First-principles data

1. TiVGe (I4/mmm), -0.5% uniaxial strain along [100]: GGA-PBEsol mean atomic volume 14.6 Å^3/atom
2. K2PbSe2 (potassium lead selenide) (P-3m1, No. 164): GGA-PBEsol mean atomic volume 32.1 Å^3/atom